Calculated properties

HfTi2Ni4As4 (Pm) was studied in r2SCAN, where its resistivity times mean free path along worst axis equals 166 ×10⁻¹⁶ Ω m².